Relaxed structures from a DFT study of Y on Ga's site at the threading edge (a-type) dislocation in GaN (P63mc)

They can include metastable forms and reference structures, such as a clean host or a free molecule. Learned potentials proposed many of the starting structures, and made any amorphous part.

The defect in the dipole's cell (Ga339N340Y), relaxed in r2SCAN:
680
Lattice="27.1054 0 -0.0001 1.511 27.6512 -0.0001 0 0 10.3674" pbc="T T T"
Ga 16.175 1.628 0.001
Ga 22.874 1.619 0.001
Ga 12.812 1.775 0
Ga 26.256 1.762 0
Ga 2.559 1.941 0
Ga 9.422 1.951 -0.001
Ga 4.123 4.738 0.001
Ga 7.865 4.755 0.001
Ga 17.975 9.809 0.001
Ga 21.074 9.776 0.001
Ga 14.911 9.944 0.001
Ga 24.165 9.854 0.002
Ga 27.195 10.046 0.001
Ga 11.894 10.13 0.001
Ga 19.52 12.548 0.002
Ga 22.579 12.57 0.002
Ga 16.497 12.693 0.001
Ga 25.588 12.765 0
Ga 13.499 12.891 0.001
Ga 1.447 13.052 -0.001
Ga 10.526 13.12 0
Ga 4.453 13.262 -0.001
Ga 7.515 13.283 -0.001
Ga 21.038 15.266 0
Ga 18.052 15.423 0
Ga 24.019 15.468 0
Ga 15.072 15.653 0.002
Ga 26.988 15.756 0.001
Ga 12.077 15.857 0.002
Ga 2.899 15.967 0.002
Ga 9.046 16.011 0.003
Ga 5.971 16.051 0.002
Ga 16.709 18.39 0.008
Ga 25.352 18.451 0.008
Ga 13.688 18.596 0.004
Ga 1.284 18.674 0.004
Ga 10.617 18.743 0.003
Ga 4.384 18.791 0.003
Ga 7.507 18.812 0.002
Ga 18.729 21.068 0.005
Ga 23.33 21.095 0.004
Ga 12.319 21.445 0
Ga 2.674 21.486 0
Ga 9.111 21.541 0
Ga 5.897 21.557 0
Ga 17.421 23.89 0.004
Ga 24.65 23.911 0.004
Ga 14.098 24.082 0.002
Ga 27.992 24.107 0.002
Ga 4.212 24.247 0
Ga 10.792 24.23 0
Ga 7.506 24.287 0
Ga 19.331 26.529 0.003
Ga 22.735 26.531 0.003
Ga 15.924 26.671 0.001
Ga 26.157 26.677 0.001
Ga 12.542 26.846 0
Ga 2.453 26.85 0.001
Ga 5.838 26.999 -0.001
Ga 9.172 26.997 -0.001
N 17.978 9.818 1.946
N 21.077 9.782 1.945
N 24.17 9.861 1.945
N 14.906 9.955 1.948
N 11.877 10.144 1.946
N 27.211 10.055 1.943
N 3.036 10.375 1.924
N 8.943 10.417 1.924
N 5.988 10.649 1.901
N 19.526 12.564 1.937
N 22.573 12.585 1.937
N 16.503 12.705 1.942
N 25.582 12.776 1.939
N 13.508 12.912 1.945
N 1.437 13.064 1.937
N 10.532 13.133 1.939
N 4.439 13.291 1.93
N 7.527 13.312 1.93
N 21.037 15.299 1.92
N 18.046 15.431 1.933
N 24.023 15.474 1.932
N 15.08 15.679 1.945
N 26.978 15.777 1.941
N 12.085 15.876 1.944
N 2.888 15.986 1.94
N 9.057 16.029 1.941
N 5.971 16.066 1.94
N 19.571 18.114 1.909
N 22.488 18.132 1.908
N 16.684 18.431 1.943
N 25.373 18.489 1.942
N 13.678 18.616 1.946
N 1.292 18.69 1.944
N 4.387 18.799 1.946
N 7.51 18.819 1.946
N 10.619 18.755 1.946
N 18.566 21.148 1.944
N 23.486 21.17 1.943
N 15.473 21.296 1.949
N 26.598 21.338 1.948
N 19.521 1.53 1.964
N 16.186 1.591 1.967
N 22.864 1.579 1.967
N 26.257 1.732 1.964
N 12.811 1.751 1.965
N 2.564 1.915 1.967
N 9.418 1.93 1.967
N 5.995 2.092 1.974
N 17.881 4.279 1.96
N 21.165 4.265 1.96
N 24.476 4.339 1.961
N 14.583 4.375 1.962
N 0.733 4.499 1.963
N 11.24 4.538 1.964
N 4.169 4.71 1.972
N 7.817 4.729 1.973
N 19.524 7.011 1.954
N 22.734 7.033 1.954
N 16.323 7.075 1.955
N 25.956 7.148 1.955
N 13.12 7.214 1.956
N 2.094 7.363 1.952
N 9.891 7.414 1.953
N 5.212 7.796 1.951
N 6.78 7.807 1.952
N 12.304 21.447 1.952
N 2.689 21.483 1.952
N 9.11 21.538 1.953
N 5.902 21.552 1.953
N 17.486 23.884 1.977
N 24.585 23.9 1.976
N 14.115 24.066 1.963
N 27.977 24.086 1.962
N 4.208 24.227 1.96
N 10.798 24.215 1.961
N 7.507 24.272 1.96
N 19.345 26.46 1.977
N 22.72 26.46 1.977
N 15.927 26.642 1.965
N 26.155 26.643 1.965
N 2.452 26.82 1.964
N 12.545 26.82 1.964
N 5.834 26.973 1.966
N 9.176 26.973 1.966
N 21.031 23.629 2.092
Ga 19.913 19.941 2.488
Ga 22.144 19.958 2.488
Ga 17.847 0.675 2.593
Ga 21.196 0.674 2.593
Ga 14.465 0.831 2.593
Ga 24.593 0.829 2.593
Ga 0.894 1.006 2.594
Ga 11.079 1.008 2.594
Ga 4.31 1.176 2.591
Ga 7.678 1.177 2.591
Ga 16.215 3.441 2.593
Ga 19.521 3.38 2.592
Ga 22.834 3.426 2.593
Ga 12.878 3.592 2.592
Ga 26.189 3.57 2.593
Ga 2.485 3.755 2.597
Ga 9.497 3.772 2.596
Ga 5.995 3.971 2.597
Ga 17.908 6.123 2.593
Ga 21.135 6.108 2.592
Ga 14.685 6.219 2.592
Ga 24.375 6.18 2.592
Ga 0.53 6.335 2.591
Ga 11.448 6.379 2.591
Ga 3.819 6.533 2.592
Ga 8.175 6.554 2.594
Ga 19.52 8.85 2.595
Ga 16.402 8.917 2.595
Ga 22.65 8.87 2.595
Ga 25.757 8.983 2.596
Ga 13.324 9.058 2.596
Ga 1.7 9.187 2.597
Ga 10.291 9.246 2.597
Ga 4.611 9.552 2.59
Ga 7.378 9.569 2.589
Ga 17.98 11.65 2.594
Ga 21.057 11.61 2.594
Ga 24.131 11.692 2.594
Ga 14.945 11.798 2.594
Ga 27.152 11.896 2.593
Ga 11.945 11.995 2.593
Ga 3.009 12.195 2.592
Ga 8.973 12.238 2.592
Ga 5.989 12.404 2.592
Ga 19.512 14.38 2.591
Ga 22.574 14.401 2.591
Ga 16.499 14.538 2.592
Ga 25.582 14.606 2.591
Ga 13.521 14.76 2.593
Ga 1.441 14.893 2.593
Ga 10.527 14.965 2.593
Ga 4.449 15.094 2.594
Ga 7.507 15.116 2.594
Ga 21.036 17.095 2.575
Ga 18.057 17.249 2.587
Ga 24.014 17.291 2.587
Ga 15.121 17.524 2.594
Ga 26.946 17.611 2.594
Ga 12.109 17.713 2.593
Ga 2.867 17.808 2.594
Ga 5.954 17.886 2.593
Ga 9.05 17.852 2.593
Ga 16.96 20.254 2.592
Ga 25.104 20.305 2.592
Ga 13.842 20.448 2.588
Ga 1.132 20.514 2.588
Ga 4.315 20.625 2.59
Ga 7.504 20.648 2.59
Ga 10.683 20.585 2.59
Ga 19.14 22.913 2.626
Ga 22.924 22.932 2.625
Ga 15.737 23.117 2.586
Ga 26.342 23.155 2.587
Ga 2.577 23.312 2.589
Ga 12.418 23.279 2.589
Ga 5.869 23.385 2.59
Ga 9.139 23.372 2.59
Ga 21.031 25.534 2.618
Ga 17.586 25.722 2.587
Ga 24.486 25.735 2.587
Ga 14.194 25.9 2.591
Ga 27.897 25.917 2.591
Ga 4.173 26.067 2.59
Ga 7.505 26.115 2.59
Ga 10.83 26.056 2.59
N 17.913 6.128 4.546
N 21.129 6.115 4.546
N 14.71 6.219 4.545
N 24.35 6.185 4.544
N 0.448 6.327 4.541
N 11.533 6.366 4.542
N 3.561 6.492 4.521
N 8.438 6.511 4.522
N 19.517 8.844 4.539
N 16.404 8.907 4.539
N 22.643 8.864 4.538
N 13.342 9.042 4.538
N 25.741 8.971 4.536
N 1.662 9.168 4.532
N 10.333 9.222 4.533
N 4.539 9.537 4.502
N 7.454 9.554 4.502
N 17.969 11.633 4.533
N 21.057 11.597 4.533
N 24.139 11.675 4.532
N 14.939 11.781 4.536
N 27.157 11.881 4.533
N 11.942 11.975 4.536
N 3.005 12.19 4.523
N 8.979 12.232 4.524
N 5.99 12.368 4.512
N 19.5 14.351 4.522
N 22.588 14.373 4.522
N 16.493 14.526 4.531
N 25.59 14.597 4.529
N 13.514 14.741 4.537
N 1.448 14.884 4.531
N 10.521 14.953 4.533
N 4.455 15.078 4.528
N 7.5 15.099 4.529
N 21.038 17.018 4.493
N 18.083 17.246 4.517
N 23.991 17.29 4.516
N 15.14 17.51 4.538
N 26.929 17.604 4.535
N 12.114 17.702 4.539
N 2.862 17.8 4.536
N 9.047 17.843 4.538
N 5.951 17.88 4.537
N 20.244 19.86 4.537
N 21.817 19.872 4.537
N 17.111 20.243 4.544
N 24.956 20.298 4.543
N 13.89 20.445 4.547
N 28.192 20.515 4.546
N 4.3 20.629 4.545
N 10.695 20.585 4.546
N 7.502 20.651 4.545
N 17.843 0.702 4.56
N 21.2 0.703 4.559
N 14.465 0.855 4.557
N 24.592 0.858 4.556
N 0.892 1.034 4.557
N 11.081 1.032 4.558
N 4.314 1.208 4.562
N 7.674 1.208 4.562
N 19.52 3.396 4.554
N 22.831 3.446 4.553
N 16.215 3.458 4.553
N 12.886 3.606 4.553
N 26.18 3.589 4.553
N 2.472 3.77 4.56
N 9.511 3.783 4.561
N 5.996 4.03 4.573
N 19.183 22.938 4.601
N 22.884 22.959 4.599
N 15.756 23.125 4.553
N 26.324 23.167 4.552
N 2.569 23.328 4.551
N 12.424 23.29 4.552
N 5.866 23.399 4.55
N 9.14 23.384 4.551
N 21.032 25.582 4.605
N 17.591 25.746 4.555
N 24.481 25.762 4.555
N 14.197 25.922 4.556
N 27.893 25.943 4.555
N 4.175 26.093 4.556
N 7.505 26.135 4.555
N 10.828 26.079 4.556
Ga 4.885 7.714 5.087
Ga 7.111 7.729 5.087
Ga 16.184 1.617 5.183
Ga 19.521 1.553 5.185
Ga 22.865 1.607 5.183
Ga 12.814 1.773 5.183
Ga 26.253 1.76 5.183
Ga 2.558 1.939 5.183
Ga 9.424 1.95 5.183
Ga 5.995 2.125 5.18
Ga 17.882 4.293 5.182
Ga 21.163 4.282 5.182
Ga 14.59 4.388 5.18
Ga 24.468 4.357 5.18
Ga 0.713 4.513 5.178
Ga 11.261 4.548 5.178
Ga 4.122 4.738 5.184
Ga 7.866 4.755 5.185
Ga 19.523 7.015 5.182
Ga 22.72 7.038 5.182
Ga 16.334 7.077 5.181
Ga 25.911 7.149 5.18
Ga 13.166 7.211 5.179
Ga 1.946 7.354 5.18
Ga 10.042 7.402 5.18
Ga 17.974 9.809 5.185
Ga 21.074 9.775 5.185
Ga 14.911 9.944 5.185
Ga 24.165 9.853 5.185
Ga 27.195 10.046 5.185
Ga 11.895 10.13 5.184
Ga 3.013 10.374 5.179
Ga 8.969 10.414 5.179
Ga 5.99 10.573 5.168
Ga 19.519 12.546 5.186
Ga 22.579 12.569 5.186
Ga 16.497 12.694 5.185
Ga 25.588 12.766 5.184
Ga 13.501 12.893 5.184
Ga 1.445 13.054 5.183
Ga 10.527 13.121 5.184
Ga 4.453 13.263 5.183
Ga 7.515 13.283 5.183
Ga 21.038 15.261 5.183
Ga 18.052 15.424 5.184
Ga 24.019 15.468 5.184
Ga 15.076 15.659 5.184
Ga 26.983 15.763 5.184
Ga 12.078 15.859 5.186
Ga 2.898 15.969 5.186
Ga 9.046 16.011 5.186
Ga 5.97 16.052 5.185
Ga 19.647 18.098 5.181
Ga 22.416 18.116 5.182
Ga 16.725 18.409 5.186
Ga 25.335 18.47 5.186
Ga 13.694 18.6 5.187
Ga 1.277 18.679 5.187
Ga 10.62 18.744 5.187
Ga 4.381 18.792 5.186
Ga 7.507 18.813 5.186
Ga 18.831 21.098 5.176
Ga 23.228 21.122 5.175
Ga 15.558 21.283 5.183
Ga 26.517 21.33 5.183
Ga 12.328 21.446 5.183
Ga 2.664 21.487 5.183
Ga 9.114 21.541 5.184
Ga 5.895 21.557 5.184
Ga 21.032 23.698 5.236
Ga 17.492 23.903 5.177
Ga 24.58 23.923 5.177
Ga 14.124 24.08 5.181
Ga 27.967 24.104 5.181
Ga 4.205 24.245 5.182
Ga 10.799 24.229 5.182
Ga 7.506 24.287 5.183
Ga 19.332 26.498 5.185
Ga 22.733 26.501 5.185
Ga 15.929 26.667 5.185
Ga 26.151 26.672 5.185
Ga 2.45 26.847 5.184
Ga 12.546 26.843 5.184
Ga 5.837 26.997 5.182
Ga 9.173 26.996 5.182
N 16.183 1.595 7.148
N 22.867 1.583 7.148
N 26.259 1.734 7.147
N 12.81 1.753 7.148
N 17.881 4.28 7.144
N 21.166 4.266 7.144
N 24.477 4.341 7.144
N 14.582 4.376 7.145
N 0.734 4.5 7.147
N 11.239 4.539 7.148
N 19.524 7.011 7.138
N 22.734 7.033 7.138
N 16.323 7.076 7.138
N 25.956 7.148 7.138
N 13.119 7.215 7.139
N 2.094 7.363 7.136
N 9.891 7.414 7.137
N 5.212 7.796 7.135
N 6.78 7.807 7.135
N 17.978 9.818 7.13
N 21.077 9.782 7.129
N 24.17 9.861 7.129
N 14.906 9.955 7.131
N 11.877 10.144 7.129
N 27.211 10.055 7.127
N 3.036 10.375 7.107
N 8.942 10.417 7.108
N 5.989 10.649 7.084
N 19.526 12.564 7.121
N 22.573 12.585 7.12
N 16.503 12.705 7.126
N 25.582 12.776 7.123
N 13.507 12.912 7.128
N 1.438 13.063 7.121
N 10.532 13.133 7.122
N 4.439 13.29 7.113
N 7.527 13.312 7.114
N 21.037 15.298 7.104
N 18.046 15.431 7.116
N 24.023 15.474 7.115
N 15.079 15.677 7.127
N 26.978 15.775 7.124
N 12.085 15.875 7.127
N 2.889 15.986 7.123
N 9.057 16.028 7.125
N 5.971 16.066 7.124
N 19.572 18.117 7.096
N 22.487 18.135 7.096
N 16.68 18.425 7.122
N 25.377 18.483 7.12
N 13.676 18.615 7.129
N 1.293 18.689 7.127
N 4.387 18.799 7.129
N 7.51 18.819 7.13
N 10.618 18.754 7.13
N 18.553 21.117 7.095
N 23.499 21.14 7.096
N 15.468 21.295 7.134
N 26.602 21.338 7.133
N 12.301 21.447 7.135
N 2.692 21.483 7.135
N 9.109 21.538 7.136
N 5.902 21.552 7.136
N 17.443 23.901 7.132
N 24.626 23.917 7.132
N 14.105 24.069 7.14
N 27.986 24.089 7.14
N 4.21 24.228 7.142
N 10.795 24.216 7.143
N 7.506 24.273 7.143
N 15.923 26.645 7.15
N 26.158 26.646 7.149
N 2.453 26.821 7.147
N 12.543 26.821 7.147
N 5.834 26.974 7.149
N 9.176 26.974 7.149
N 19.521 1.53 7.151
N 2.564 1.916 7.15
N 9.417 1.93 7.151
N 5.995 2.092 7.157
N 4.169 4.711 7.155
N 7.817 4.729 7.156
N 19.327 26.472 7.151
N 22.739 26.473 7.151
N 21.033 23.642 7.26
Ga 19.912 19.944 7.682
Ga 22.144 19.962 7.681
Ga 17.84 0.683 7.779
Ga 21.204 0.683 7.779
Ga 14.462 0.835 7.776
Ga 24.595 0.833 7.776
Ga 0.895 1.007 7.777
Ga 11.078 1.01 7.777
Ga 4.31 1.176 7.774
Ga 7.678 1.178 7.774
Ga 16.213 3.444 7.776
Ga 19.52 3.382 7.776
Ga 22.835 3.429 7.776
Ga 12.877 3.593 7.776
Ga 26.19 3.571 7.776
Ga 2.485 3.756 7.78
Ga 9.496 3.773 7.78
Ga 5.995 3.971 7.78
Ga 17.908 6.124 7.776
Ga 21.135 6.109 7.776
Ga 14.684 6.22 7.776
Ga 24.375 6.181 7.775
Ga 0.53 6.336 7.775
Ga 11.448 6.38 7.775
Ga 3.819 6.534 7.776
Ga 8.175 6.555 7.777
Ga 19.52 8.85 7.778
Ga 16.402 8.917 7.779
Ga 22.65 8.871 7.778
Ga 25.757 8.983 7.779
Ga 13.324 9.058 7.779
Ga 1.7 9.187 7.78
Ga 10.291 9.246 7.78
Ga 4.611 9.552 7.774
Ga 7.378 9.569 7.773
Ga 17.98 11.65 7.778
Ga 21.057 11.61 7.777
Ga 24.131 11.692 7.778
Ga 14.945 11.798 7.778
Ga 27.152 11.896 7.776
Ga 11.945 11.994 7.776
Ga 3.009 12.194 7.776
Ga 8.973 12.238 7.776
Ga 5.989 12.404 7.776
Ga 19.512 14.38 7.775
Ga 22.574 14.401 7.774
Ga 16.499 14.537 7.776
Ga 25.583 14.606 7.774
Ga 13.52 14.758 7.776
Ga 1.442 14.892 7.776
Ga 10.527 14.964 7.776
Ga 4.449 15.094 7.778
Ga 7.507 15.115 7.778
Ga 21.036 17.096 7.758
Ga 18.057 17.249 7.771
Ga 24.014 17.291 7.771
Ga 15.119 17.52 7.775
Ga 26.949 17.607 7.775
Ga 12.107 17.712 7.776
Ga 2.869 17.807 7.777
Ga 5.955 17.886 7.777
Ga 9.05 17.851 7.777
Ga 16.949 20.241 7.767
Ga 25.114 20.293 7.767
Ga 13.837 20.446 7.77
Ga 1.137 20.512 7.77
Ga 4.316 20.625 7.773
Ga 7.504 20.647 7.774
Ga 10.682 20.584 7.773
Ga 19.009 22.882 7.754
Ga 23.053 22.905 7.753
Ga 15.711 23.118 7.77
Ga 26.367 23.156 7.77
Ga 2.583 23.312 7.771
Ga 12.411 23.279 7.771
Ga 5.87 23.385 7.773
Ga 9.138 23.372 7.773
Ga 21.032 25.603 7.756
Ga 17.577 25.727 7.779
Ga 24.495 25.74 7.779
Ga 14.19 25.902 7.775
Ga 27.901 25.918 7.775
Ga 4.175 26.067 7.774
Ga 7.505 26.115 7.774
Ga 10.829 26.057 7.774
N 17.827 0.728 9.745
N 21.217 0.729 9.745
N 14.46 0.86 9.74
N 24.596 0.863 9.74
N 0.894 1.036 9.741
N 11.078 1.034 9.741
N 4.315 1.209 9.745
N 7.673 1.209 9.745
N 19.52 3.402 9.737
N 16.211 3.466 9.737
N 22.836 3.456 9.736
N 12.885 3.608 9.737
N 26.182 3.592 9.737
N 2.473 3.771 9.744
N 9.51 3.784 9.745
N 17.912 6.13 9.73
N 21.129 6.117 9.729
N 14.708 6.222 9.728
N 24.351 6.188 9.728
N 0.449 6.328 9.724
N 11.533 6.367 9.725
N 3.561 6.492 9.705
N 8.438 6.511 9.705
N 19.517 8.845 9.723
N 16.404 8.908 9.722
N 22.644 8.866 9.722
N 13.341 9.043 9.721
N 25.741 8.973 9.719
N 1.662 9.168 9.715
N 10.333 9.222 9.717
N 4.54 9.537 9.685
N 7.454 9.553 9.686
N 17.97 11.633 9.717
N 21.057 11.598 9.716
N 24.139 11.676 9.716
N 14.939 11.781 9.72
N 27.158 11.881 9.716
N 11.941 11.974 9.72
N 3.006 12.188 9.707
N 8.978 12.231 9.708
N 5.99 12.367 9.695
N 19.501 14.353 9.706
N 22.587 14.375 9.706
N 16.493 14.525 9.715
N 25.591 14.596 9.713
N 13.511 14.737 9.72
N 1.451 14.88 9.714
N 10.519 14.952 9.717
N 4.457 15.076 9.712
N 7.5 15.098 9.712
N 21.038 17.025 9.676
N 18.081 17.246 9.701
N 23.993 17.29 9.7
N 15.129 17.499 9.72
N 26.941 17.592 9.717
N 12.109 17.699 9.722
N 2.867 17.797 9.72
N 9.045 17.841 9.721
N 5.952 17.879 9.72
N 20.231 19.881 9.731
N 21.827 19.894 9.731
N 17.063 20.209 9.726
N 25.004 20.264 9.725
N 13.873 20.439 9.729
N 28.209 20.509 9.728
N 4.306 20.628 9.728
N 7.502 20.65 9.728
N 10.689 20.583 9.729
N 18.919 22.85 9.69
N 23.147 22.877 9.689
N 15.699 23.124 9.738
N 26.38 23.166 9.737
N 2.585 23.328 9.734
N 12.408 23.29 9.735
N 5.869 23.399 9.734
N 9.136 23.384 9.734
N 17.582 25.743 9.748
N 21.033 25.729 9.717
N 24.491 25.761 9.748
N 14.19 25.924 9.74
N 27.9 25.946 9.739
N 4.178 26.094 9.74
N 7.505 26.136 9.739
N 10.825 26.08 9.74
N 5.996 4.031 9.757
Y 21.03 23.552 10.196
Ga 4.885 7.714 10.27
Ga 7.111 7.729 10.271
Ga 19.521 1.559 10.365
Ga 5.995 2.126 10.364
Ga 17.88 4.296 10.365
Ga 21.164 4.284 10.365
Ga 14.587 4.393 10.364
Ga 24.471 4.362 10.364
Ga 0.714 4.514 10.362
Ga 11.26 4.549 10.361
Ga 19.523 7.016 10.366
Ga 22.72 7.039 10.365
Ga 16.334 7.078 10.365
Ga 13.165 7.213 10.363
Ga 25.912 7.151 10.363
Ga 1.947 7.354 10.364
Ga 10.042 7.402 10.364
Ga 3.014 10.373 10.363
Ga 8.968 10.414 10.363
Ga 5.99 10.572 10.351
Ga 19.646 18.102 10.363
Ga 22.417 18.122 10.363
Ga 15.529 21.279 10.365
Ga 26.544 21.326 10.365
